Calculated properties

Task: estimate the AM05 result for SnTaSbO6 (space group C2) (remark: doubtful: it includes the strain energy of another functional's geometry).
Answer: mixing enthalpy with respect to C2/c SnSb2O6 and C2/c SnTa2O6 -13.39 meV atom⁻¹